Computed values

Q: What does r2SCAN give for a H interstitial (H_i) in cubic CdTe (charge -1, C2v symmetry, atom: the defect's H, with 2 Cd as neighbours)?
A: The Cd–H–Cd bond angle is 117 deg.

Task: estimate the r2SCAN+rVV10 result for layered hexagonal (held flat) AlN with Zn on 33.3% of the cation sites and Ta on 16.7% of the cation sites (stress-free, one quasi-random Al24Zn16Ta8N48 cell) (remark: not checked against measurements).
Answer: energy relative to the wurtzite phase 124.9 meV per formula unit

Q: What does ωB97X-D3(BJ) give for the product complex of the gas-phase protolysis Rh(EtCp)(CO)2 + HI → RhI(CO)2 + EtCpH (singlet; EtCpH: 1-ethylcyclopentadiene)?
A: The r(H–C) for the bond made in the reaction is 1.10 angstrom and the hydrogen-carbon bond order from Mayer analysis for the bond that the reaction forms is 0.92.

Task: estimate the DD-PBE0 result for interstitial O in amorphous In-Zn oxide (In:Zn = 1:3) (at a site where it rests at charge 0 as a peroxide ion, with O bonded to Zn at 1.94 Å, Zn at 2.09 Å, In at 2.42 Å, and O bonded to Zn at 2.01 Å, In at 2.16 Å, Zn at 2.50 Å, Fermi level at the conduction band minimum, against ½O2) (remark: a learned potential made the glass; not checked against measurements, and a related check on crystals missed; one site in one model).
Answer: formation energy in charge state 0 0.89 eV and formation energy in charge state -2 -0.45 eV

Q: What does B3LYP-D4/C-PCM give for the first transition state in the aqueous cleavage of the Si-Ge bond of Si(GeH3)(OH)2-GeH3 (a cluster model of SiGe) by H2F3⁻ (3 further explicit waters, etchant at 1 mol/L, associative path; at this point: Si-F forms and H transfer)?
A: The d(Si–Ge) for the bond to the leaving group is 2.388 angstrom, the absolute value of the imaginary frequency is 84 1/cm, the d(Si–F) of the forming bond is 2.274 angstrom and the bond angle between the attacking and departing groups is 80 deg.

Q: What does ωB97X-D3(BJ) give for the [HfI4···HOSiH2OSiH2OH]‡ transition state on the gas-phase pathway to Hf(OSiH2OSiH2OH)I3 + HI (singlet path, step 1 of 2; path: proton relay through the neighboring OH; second reactant: a molecular model of a pair of neighbouring silanols; surface modeled: silica)?
A: The absolute value of the imaginary frequency is 99 1/cm and the overall charge on the first reactant's atoms by Hirshfeld (stockholder) partitioning is -0.27 e.

Task: estimate the r2SCAN+rVV10 result for Si(nPr)(OMe)3 adsorbed on Si0.5Ge0.5(100)-(2×1), with one H on each dimer atom (coverage 0.41 per nm², intact) (remark: one random arrangement of the alloy).
Answer: substrate deformation energy E_def,sub 0.01 eV, ΔE_def of the adsorbate 0.02 eV, E_int between the deformed adsorbate and surface -0.53 eV and adsorption energy contribution from nonlocal vdW correlation -0.38 eV

Task: estimate the B2GP-PLYP-D3(BJ)//ωB97X-D3(BJ) result for the gas-phase dissociative electron attachment e⁻ + SnCl2(CO) → SnCl(CO) + Cl⁻ (remark: not checked against measurements).
Answer: thermochemical reaction threshold ΔE(0 K) 0.38 eV